Compound & Symmetry & System & Theory & Remark & Result \\
\hline
monoclinic HfO2 & P21/c & N on O's site next to Ta on Hf's site, on the O site with 4 Hf neighbours at a mean 2.20 Å, net spin 1 μB at charge +1 and 0 μB at charge 0, in a metastable form at charge +1 & r2SCAN + one-dimensional multiphonon theory with HSE06 coupling & one charge is never the lowest (negative U); the host also self-traps holes; from an extrapolated curve; other routes probably dominate; such values missed their lab check badly, and real capture can be far faster & direct multiphonon capture cross-section at 300 K (hole capture at charge 0) 7.1e-19 cm² \\
low-density amorphous InGaZnO$_4$ (5.24 g/cm³) & - & In atom (neighbours O at 2.13, 2.14, 2.19 and 2.26 Å; nearest metal Zn at 2.84 Å; 2.88 Å from the defect) with the most spin in its sphere at an O vacancy holding one H (charge 0; as H on metal; the missing O was bonded to 2 In and 1 Ga; nearest metals Ga at 2.0 Å, In at 2.3 Å, In at 2.9 Å, Ga at 3.0 Å and In at 3.5 Å) & LAK on r2SCAN geometries & not checked against measurements; a learned potential made the glass; it may ionize in a larger cell; the isotropic part lacks core polarization; this form is never the stable one in HSE06 & isotropic ¹¹⁵In hyperfine coupling 4556 MHz; principal ¹¹⁵In hyperfine value (smallest in size) 4470 MHz; principal ¹¹⁵In hyperfine value (middle in size) 4477 MHz; principal ¹¹⁵In hyperfine value (largest in size) 4722 MHz \\
cubic indium(III) oxide & - & Br$_{O}$ center, charge +2, spin 1/2, about C1 symmetry, nucleus: O with 4 In at 2.12 to 2.25 Å, 2.69 Å from the atom with the most spin & DD-PBE0 on HSE06 geometries & - & isotropic ¹⁷O hyperfine coupling a -7.04 MHz; axial ¹⁷O hyperfine coupling b (A∥ = a + 2b) -10.5 MHz; quadrupole coupling eQVzz/h of ¹⁷O -2.15 MHz; net spin on the atom (in its Voronoi cell) 0.058 electrons \\
Ti-substituted Pca2₁ ZrO$_2$, 12.5% of cation sites & - & clamped to the polar phase's (001) plane at +2% biaxial strain, in its own lowest orientation, one quasi-random Zr28Ti4O64 cell & r2SCAN+rVV10 & - & effective coordination number of Ti 5.5; mean bond length of Ti 1.974 Å; effective coordination number of Zr 6.4; mean bond length of Zr 2.136 Å; effective coordination number of O 3.1; mean bond length of O 2.111 Å \\
Si DB (back-bond neighbors: 1 Ge, 1 O, 1 Si) near the SiO$_2$/strained Si$_{0.5}$Ge$_{0.5}$(001) interface (in-plane lattice constant of Si) & - & 0.7 Å into the Si0.5Ge0.5 from interface 2, total charge 0, reaction: Si• + H2O → Si-OH + H & DFT (r2SCAN) & one path at one site in one model; the released atom ends up bonded, not free; the bonds that change differ from those named; only one step of a longer route, starting from an intermediate; not checked against measurements & energy of the transition state relative to the neutral dangling bond alone and H2O in the gas 0.58 eV; energy of the final state relative to the neutral dangling bond alone and H2O in the gas -0.25 eV \\
transition state in the aqueous oxidation of the Ge-Ge bond of Ge(SiH3)2(OH)-GeH3 (a cluster model of SiGe) by H2O2 & - & 3 further explicit waters, etchant at 1 mol/L, one-step oxidation; at this point: 2 Ge-O bonds form, Ge-Ge breaks and O-O breaks & B3LYP-D4/C-PCM & - & Ge-Ge distance (bond to the leaving group) 2.520 Å; magnitude of the imaginary frequency 355 cm-1; Ge-O distance (forming bond) 2.166 Å; angle between the forming bond and the bond to the leaving group 65 degrees \\
tantalum nitride (TaN) & P$\bar{6}$m2, No. 187 & Br$_{i}$ center, most stable site, Br takes a site of N and pushes that atom out, Br next to 6 N and 6 Ta, host N displaced off the lattice sites & DFT (r2SCAN) & - & shortest Br-N distance 2.31 Å; shortest Br-Ta distance 2.32 Å; distance of Br from the nearest ideal N site (a vacated one) 0.10 Å \\
the second transition state in the aqueous cleavage of the Si-N bond of SiF3-NHBH2 (a cluster model of SiBN) by OH⁻ & - & 3 further explicit waters, etchant at 1 mol/L, associative path; at this point: Si-N breaks and 2 H transfers & ωB97M-V/SMD//B3LYP-D4 & - & Si-N Wiberg bond order (bond to the leaving group) 0.42; intrinsic atomic orbital charge on the central Si 2.00 e; intrinsic atomic orbital charge on the leaving N -0.90 e \\
clean Ir(111) & - & O atom (in C5H7O2; bonded to C, and to Ir of the surface; O-C 1.26 Å, O-surface Ir 2.16 Å) of the adsorbed product of the step Cu(acac)2 → Cu(acac)* + acac*, coverage 0.98 per nm² & r2SCAN ΔSCF on r2SCAN+rVV10 geometries & not checked against measurements; the product may have lower forms & core-level O 1s binding-energy shift (relative to O bonded to 2 H in gaseous H2O, after adding the adsorbate-free surface's work function) -3.30 eV; initial-state part of the O 1s shift (relative to O bonded to 2 H in gaseous H2O, after adding the adsorbate-free surface's work function) 1.84 eV; final-state (screening) part of the O 1s shift (relative to O bonded to 2 H in gaseous H2O, after adding the adsorbate-free surface's work function) -5.14 eV \\
third transition state in the aqueous oxidation of the Si-Si bond of SiF3-SiH2OH (a cluster model of silicon) by H2O2 & - & 3 further explicit waters, etchant at 1 mol/L, multistep oxidation; at this point: 2 Si-O bonds form, Si-Si breaks, O-O breaks and H transfer & ωB97M-V/SMD//B3LYP-D4 & - & Si-Si Wiberg bond order (bond to the leaving group) 0.65; intrinsic atomic orbital charge on the central Si 1.74 e; intrinsic atomic orbital charge on the leaving Si 0.76 e \\
reaction Ru(hfac)2(CO)2* → Ru(CF3C(O)CC(CF3)O)(hfac)(CO)2* + H* on Ru(0001) precovered with 12.6 Si per nm² & - & 1.59 nm² cell, hfac: hexafluoroacetylacetonate & optB88-vdW//rev-vdW-DF2 & the same calculation in rev-vdW-DF2 missed its lab check on clean surfaces' barriers; the layer has a lower arrangement that the search missed; the layer rearranges into a lower form than its reference; the search may have missed a lower arrangement of the layer; the clean surface was searched harder than the layer & energy of the transition state less that on the clean surface, both relative to the gas 1.52 eV \\
4H-silicon carbide & P6$_3$mc, No. 186 & As$_{Si}$-Cl$_{C}$ complex, 4H polytype, charge +1, spin 1/2, on the hexagonal site of C and the hexagonal site of Si, about Cs symmetry, nucleus: Si with 3 C at 1.83 Å and 1 Cl at 2.45 Å, with the most spin & DD-PBE0 on HSE06 geometries & - & net spin on the atom (in its Voronoi cell) 0.284 electrons \\
a parallel bilayer of MoSi2N4 in AbBcBbA BcCaCcB stacking & - & at +4% biaxial strain, sites lettered from the bottom, anions in capitals & r2SCAN+rVV10 & not checked against measurements & interlayer spacing between the facing atomic planes 2.973 Å; electrostatic potential step (vacuum above minus below) 200.0 mV; interlayer shear mode of rigid layers 20.9 cm-1; interlayer breathing mode of rigid layers 34.4 cm-1; mean electrostatic potential at the upper layer's atoms minus the lower's 195.4 mV; electron transfer from the lower layer to the upper -4.17 ×10¹² cm⁻² \\
reaction CuCl* → Cu* + Cl* on Al-terminated θ-CuAl2(001) precovered with 19.2 H per nm² & - & 1.46 nm² cell & rev-vdW-DF2 & this method puts whole depositions too far uphill; the surface itself rearranges & reaction energy (each species adsorbed separately) -0.02 eV \\
the gas-phase dissociative ionization e⁻ + SbCl2(NHtBu) → SbCl2 + NHtBu⁺ (rearranged) + 2 e⁻ & - & - & r2SCAN-D4//ωB97X-D3(BJ) & not checked against measurements & thermochemical threshold energy at 0 K 7.55 eV \\
wurtzite-type AlN with gallium substituted on 4.17% and gadolinium on 4.17% of the cation sites & - & stress-free, one quasi-random Al44Ga2Gd2N48 cell, single domain & DFT (r2SCAN) & not checked against measurements & piezoelectric constant e33 1.45 C/m²; piezoelectric constant e31 -0.57 C/m²; piezoelectric constant e15 -0.33 C/m²; piezoelectric constant e31,f of a clamped film -1.01 C/m² \\